First-principles data

Crystal  Symmetry  Theory  Effective mass of electrons [m0]
Ca3USc2P6  C2/m  r2SCAN meta-GGA  6.10
PbB12H12  P31c  r2SCAN meta-GGA  1.40
RaMg2Bi2  P-3m1  r2SCAN+rVV10  0.07
TbSb2O4Cl  P4/mmm  r2SCAN meta-GGA  0.30
K3RhCl6  P21/c  r2SCAN+rVV10  2.50
Ag2MgMnO4  P2/m  r2SCAN+U  1.60
alpha-Y2NCl3  -  r2SCAN meta-GGA  1.30
LaPSe  Pnma  r2SCAN+rVV10  0.42
Ra2FeTaO6  Fm-3m  r2SCAN+U  3.70
LiScPdGe  F-43m  r2SCAN meta-GGA  0.70
Na2LaInF8  Pmmm  r2SCAN meta-GGA  0.77
RbCoFeCl6  C2  r2SCAN+U+rVV10  28.00
CaMg2Ga2N4  Cm  r2SCAN meta-GGA  0.23
Cs2CoSe2  Ibam  r2SCAN+rVV10  5.00
Na2PmYF8  I-4m2  r2SCAN meta-GGA  0.68
NaCl·H2O  Pmma  r2SCAN+rVV10  0.46